Calculated properties

* Ba15SrBi8Al8O48 (F-43m), wavelength: 580, thickness: 500, diameter: 5, bias: 0, gap: HSE06, bands: semilocal, electron mobility: 260: AMSET (on r2SCAN's bands) (remark: with an input set by hand) hole drift mobility in the photodiode 10.1 cm²/(V s)